{"formula": "beta-Si3N4", "case": "N self-interstitial (N_i), charge -2, spin 1/2, about C1 symmetry, nucleus: N with 3 Si at 1.70 to 1.83 Å, 2.3 Å from the atom with the most spin", "xc": "HSE", "remark": "this charge is never the stable one", "¹⁴N principal hyperfine coupling constant (smallest in magnitude) [MHz]": 1.31, "principal component of A(¹⁴N) with the second-largest magnitude [MHz]": 1.44, "largest-magnitude principal value of the ¹⁴N hyperfine tensor [MHz]": 16.6, "core contribution to A_iso(¹⁴N) [MHz]": -4.89}